DFT results

With r²SCAN+rVV10, we obtain for tetragonal titanium trialuminide (112)/orthorhombic thallium fluoride (100) a shortest distance across of 2.86 Å and an interface dipole of 0.857 eV.